Simulation summary

HSE06 predicts that the Au2PRbSe4 (010) surface (I222) (16.0 Å film) has a conduction band minimum below the vacuum level of 3.28 eV. LDA predicts that a two-dimensional structure of BiFS (P3m1) (1 layer) (remark: doubtful) has a conduction band minimum below the vacuum level of 5.21 eV. HSE06 gives the BiKSSe (11-20) surface (R3m) (8.3 Å film) a conduction band minimum below the vacuum level of 2.23 eV. GGA-PBEsol gives the F4O2Rb2Te (110) surface (C2/m) (10.4 Å film) a conduction band minimum below the vacuum level of 2.66 eV. GGA-PBEsol predicts that a sheet of Ge2SeTe (remark: doubtful) has a conduction band minimum below the vacuum level of 3.63 eV. HISS+SOC gives the Br5InNa4 (100) surface (I4/m) (14.4 Å film) a conduction band minimum below the vacuum level of 1.74 eV. r²SCAN gives the GeIrSe (100) surface (P2_1) (11.2 Å film) a conduction band minimum below the vacuum level of 5.03 eV. PBEsol+D3 gives the Au2Se4SiSr (100) surface (I222) (16.4 Å film) a conduction band minimum below the vacuum level of 3.89 eV. r²SCAN gives the (110) surface of InTaO3 (C2/m) (12.5 Å film) a conduction band minimum below the vacuum level of 3.66 eV. r²SCAN gives a (010)-oriented surface of GeS2 (germanium(IV) sulfide) (Fdd2) (15.0 Å film) a conduction band minimum below the vacuum level of 4.49 eV. r²SCAN gives a (11-20)-oriented surface of LaLuO3 (lanthanum lutetium oxide) (P3m1) (5.6 Å film) a conduction band minimum below the vacuum level of 1.16 eV. GGA-PBEsol predicts that the Br4K2Sn (110) surface (C2/m) (8.1 Å film) has a conduction band minimum below the vacuum level of 2.92 eV. HSE06 predicts that N substituting for O in a sheet of CdSn2O2Br2 (16.7% N) (remark: doubtful) has a conduction band minimum below the vacuum level of 5.26 eV. r²SCAN gives the GaLiO6Pb2 (10-10) surface (P-31m) (18.7 Å film) a conduction band minimum below the vacuum level of 6.24 eV. r²SCAN predicts that a sheet of GeAsSe has a conduction band minimum below the vacuum level of 4.08 eV. HSE12s predicts that the (110) surface of MnSn4Te5 (I4) (20.7 Å film) (remark: not the ground state) has a conduction band minimum below the vacuum level of 3.90 eV. HISS+SOC gives a two-dimensional structure of CaI6Th (C2/m) (3 layers) a conduction band minimum below the vacuum level of 3.53 eV. r²SCAN predicts that the ordered Cd0.8Zn0.2S (100) surface (Imm2) (6.1 Å film) has a conduction band minimum below the vacuum level of 3.87 eV. HSE06 predicts that the Cd2HgSSe2 (110) surface (Cmc2_1) (12.8 Å film) has a conduction band minimum below the vacuum level of 4.38 eV. r²SCAN gives the AsBiHg (11-20) surface (P3m1) (10.2 Å film) a conduction band minimum below the vacuum level of 3.83 eV. HISS predicts that arsenic incorporated on the selenium sublattice (AsSe) (site 2 of 6) in a sheet of Bi2SbScSe6 (1 in 24) (remark: doubtful) has a conduction band minimum below the vacuum level of 6.12 eV. mTASK gives a two-dimensional structure of I2S2Zr a conduction band minimum below the vacuum level of 4.10 eV. HSE06 gives the Ge2Si (100) surface (P2_1) (11.7 Å film, hydrogen-capped) a conduction band minimum below the vacuum level of 3.47 eV. LDA+SOC predicts that a two-dimensional structure of BSe (boron monoselenide) (P-3m1) (2 layers) has a conduction band minimum below the vacuum level of 3.18 eV. r²SCAN+rVV10 gives the PbS5Sr4 (100) surface (I4/mmm) (4.2 Å film) a conduction band minimum below the vacuum level of 2.13 eV. HSE06 predicts that a (100)-oriented film of Ge3N4O3Y2 (about 8 Å thick (on the ordered crystal's own axes), with Sb for the outermost N) has a conduction band minimum below the vacuum level of 3.73 eV. GGA-PBEsol predicts that the (110) surface of MgZnSe2 (I-42d) (8.2 Å film) has a conduction band minimum below the vacuum level of 3.69 eV. GGA-PBEsol gives the (11-20) surface of MgHgZn2Te4 (P3m1) (6.6 Å film) a conduction band minimum below the vacuum level of 3.58 eV. AM05 gives the BrCs2I3Sn (100) surface (Immm) (11.5 Å film) a conduction band minimum below the vacuum level of 3.09 eV. sX-LDA gives the LiSe2Tl (110) surface (I-42d) (8.4 Å film) a conduction band minimum below the vacuum level of 4.75 eV. r²SCAN predicts that the (100) surface of SrIn2I4 (C2/m) (12.2 Å film) has a conduction band minimum below the vacuum level of 3.10 eV. LDA predicts that the Br3K2Tl (001) surface (Immm) (20.9 Å film) has a conduction band minimum below the vacuum level of 1.92 eV.